Within r²SCAN, SmNi4Si (space group Cmmm, No. 65) (remark: 4f moments left out) is found to have a net spin moment of 0.0 Bohr magnetons per atom.

A (11-20)-oriented surface of Zr5CuSn3 (space group P63/mcm, No. 193) was studied in r²SCAN, where its E_vac − E_F equals 4.2 eV.

Nd2Cu2Cd (space group P4/mbm, No. 127) was studied in r²SCAN, where its formation enthalpy equals -0.3 eV/atom.

Li2PbCl6 (space group P-31m) was studied in r²SCAN+rVV10, where its density equals 3.66 g/cm³, its ΔE vs. competing phases equals 70 meV per atom and its E_coh equals 2.99 eV/atom.

Li2NH (space group Pnma, No. 62) was studied in r²SCAN+rVV10, where its density equals 1.47 g/cm³, its ΔE vs. competing phases equals -21 meV per atom and its E_coh equals 3.20 eV/atom. When Li2NH (anti-fluorite, Fm-3m) is measured, the density is 1.48 g/cm³.

Pt3Sb (space group Pm-3m) was studied in r²SCAN, where its volume equals 17 Å^3/atom.

ZrGeO4 (space group I41/a) (start: HSE06) was studied in GW (G₀W₀@HSE06), where its computed E_gap equals 6.8 eV.

Within r²SCAN+U, at the ground state's structure, olivine-type Ca2SiSe4 is found to have a Eu²⁺ 5d level depth below the CBM (est.) of 0.42 eV.

A (0001)-oriented surface of LiMgCl3 (space group P-31m, No. 162) was studied in band alignment in G0W0 (on r²SCAN's bands), where its G0W0 ionization potential equals 8.41 eV and its G0W0 electron affinity of the most stable surface equals -0.21 eV.

antimony in copper at 300°C was studied in PBEsol energies in the five-frequency model, where its diffusion activation energy Q_solute equals 1.73 eV.

AcS (space group P-6m2, No. 187) was studied in r²SCAN+rVV10, where its computed E_gap equals 0.0 eV.

Zn3WN4 (space group Pmn21, No. 31) was studied in r²SCAN, where its density equals 7.43 g/cm³, its ΔE vs. competing phases equals -188 meV per atom and its E_coh equals 4.36 eV/atom.